amorphous InGaZnO4 generated with a cooling rate of 3 K/ps, O atom (bonded to 2 Ga and 2 Zn; to 1 In, 1 Ga and 1 Zn without the defect; 2.33 Å from the defect) at interstitial H (charge -1; as a hydroxyl; nearest metals Ga at 2.4 Å, In at 2.6 Å, Ga at 2.7 Å, Ga at 2.9 Å and Zn at 3.1 Å) by HSE06 on r2SCAN geometries (remark: such values missed their lab check; a learned potential made the glass; metals trap two of the electrons, and in HSE06 such forms are almost never as stable as charge +1; the sign means little, as η is near 1) → ¹⁷O quadrupole coupling constant (C_Q) -2.03 MHz